Within r²SCAN+D3(BJ), the (100) surface of AcZnPO (P4/nmm) (6.1 Å film) is found to have an electron affinity of 2.83 eV. Within r2SCAN, the (100) surface of Hg3STe2 (I-4m2) (8.9 Å film) is found to have an electron affinity of 4.57 eV.